TaIrCo4 (space group F-43m) was studied in r²SCAN (remark: without LO-TO splitting), where its highest zone-center phonon equals 352 cm⁻¹. SrCaNCl (space group P-3m1) was studied in r²SCAN (remark: without LO-TO splitting), where its highest zone-center phonon equals 488 cm⁻¹. Within GGA-PBEsol, HgZnTe2 (space group P-4m2) (under biaxial strain of -3% in the (001) plane) (remark: without LO-TO splitting) is found to have a highest zone-center phonon of 180 cm⁻¹. Within r²SCAN, Mg3HgS2Se2 (space group R3m) (lattice fixed to that of Cd3HgS2Se2) (remark: without LO-TO splitting) is found to have a highest zone-center phonon of 339 cm⁻¹. GaAl4P2As3 (space group Imm2) was studied in PET-MAD-S 1.6 (machine-learned potential) (remark: without LO-TO splitting), where its highest zone-center phonon equals 452 cm⁻¹. Within CHGNet 0.3.0 (machine-learned potential), MnAlF5 (space group Immm) (+0.8% biaxial strain in the (100) plane) (remark: without LO-TO splitting) is found to have a highest zone-center phonon of 596 cm⁻¹. Within r²SCAN, ScZn2BiO6 (space group R3) (remark: without LO-TO splitting) is found to have a highest zone-center phonon of 642 cm⁻¹. MoTeS4 (space group P2/m) was studied in rVV10 (remark: doubtful: it relaxed to a cell whose proportions differ from the given one's by over 8%; without LO-TO splitting), where its highest zone-center phonon equals 302 cm⁻¹. ZrSi2-type hafnium disilicide was studied in HSE (remark: without LO-TO splitting), where its highest zone-center phonon equals 451 cm⁻¹. Within GGA-PBEsol, B5N3PAs (space group Imm2) (under biaxial strain of +4.5% in the (100) plane) (remark: without LO-TO splitting) is found to have a highest zone-center phonon of 958 cm⁻¹. V2Ga3 (space group C2/m) (lattice fixed to that of V2Al3) was studied in GGA-PBEsol (remark: without LO-TO splitting), where its highest zone-center phonon equals 279 cm⁻¹. Ga2Al5As2Sb5 (space group R3m) (uniaxially strained by +2.4% along [0001], zero transverse strain) was studied in HSE (remark: without LO-TO splitting), where its highest zone-center phonon equals 352 cm⁻¹. Within GGA-PBEsol, CaGeTe2 (space group R-3m) (at a pressure of 1 GPa) (remark: without LO-TO splitting) is found to have a highest zone-center phonon of 201 cm⁻¹. Within SevenNet-l3i5 (machine-learned potential), FeNiP (space group P-62m) (+3.6% shear strain between [11-20] and [0001]) (remark: without LO-TO splitting) is found to have a highest zone-center phonon of 415 cm⁻¹. Within PET-OMat-S (machine-learned potential), V4AuC2P (space group P-6m2) (remark: without LO-TO splitting) is found to have a highest zone-center phonon of 657 cm⁻¹. spinel MgTi2O4 (uniaxially strained by +2% along [001], zero transverse strain) was studied in GFN1-xTB (tight binding) (remark: without LO-TO splitting), where its highest zone-center phonon equals 532 cm⁻¹. Within r²SCAN, Zr3In (space group Pm-3n) (remark: without LO-TO splitting) is found to have a highest zone-center phonon of 244 cm⁻¹. Within HSE, NbTiCN (space group R3m) (at a pressure of 7.5 GPa) (remark: without LO-TO splitting) is found to have a highest zone-center phonon of 705 cm⁻¹. V2Fe (space group P-3m1) (at a pressure of 7.5 GPa) was studied in HISS (remark: without LO-TO splitting), where its highest zone-center phonon equals 349 cm⁻¹. Within r²SCAN, nickel (space group Pm-3n) (remark: without LO-TO splitting) is found to have a highest zone-center phonon of 362 cm⁻¹. Within MACE-MPA-0 (machine-learned potential), Ba2LaTaO6 (space group R-3) (+0.8% uniaxial deformation along [1-100]) (remark: without LO-TO splitting) is found to have a highest zone-center phonon of 736 cm⁻¹. RhGa (space group Pm-3m) (lattice fixed to that of CoGa) was studied in HSE (remark: without LO-TO splitting), where its highest zone-center phonon equals 282 cm⁻¹. Within HSEsol, wurtzite BeS (space group P63mc) (at 3 GPa) (remark: without LO-TO splitting) is found to have a highest zone-center phonon of 646 cm⁻¹. δ-Pd2Al3 (space group P-3m1) (+2% biaxial strain in the (11-20) plane, other dimensions held) was studied in PET-OMat-S (machine-learned potential) (remark: without LO-TO splitting), where its highest zone-center phonon equals 293 cm⁻¹. Within rVV10, Au2GeTe3 (space group Cmc2_1) (lattice fixed to that of Au2SiTe3) (remark: without LO-TO splitting) is found to have a highest zone-center phonon of 223 cm⁻¹. HfMo3CN3 (space group Amm2) was studied in GGA-PBEsol (remark: without LO-TO splitting), where its highest zone-center phonon equals 656 cm⁻¹. Sr3Au2Mg2P4 (space group P-3m1) was studied in PET-OMAD-S (machine-learned potential) (remark: without LO-TO splitting), where its highest zone-center phonon equals 321 cm⁻¹. Pd5Ga (space group P-62m) was studied in PET-MAD-S 1.6 (machine-learned potential) (remark: without LO-TO splitting), where its highest zone-center phonon equals 216 cm⁻¹. Within PET-OMat-S+D3(BJ) (machine-learned potential), YVS4 (space group P-1) (remark: without LO-TO splitting) is found to have a highest zone-center phonon of 528 cm⁻¹. Within HSE, Ge3Si11 (space group R3m) (uniaxially strained by +2.4% along [1-100], zero transverse strain) (remark: without LO-TO splitting) is found to have a highest zone-center phonon of 504 cm⁻¹. LaYSc2Au4In4 (space group C2/m) was studied in GGA-PBEsol (remark: without LO-TO splitting), where its highest zone-center phonon equals 201 cm⁻¹. Within SevenNet-l3i5 (machine-learned potential), Ti2CoAl3 (space group R-3m) (remark: without LO-TO splitting) is found to have a highest zone-center phonon of 596 cm⁻¹.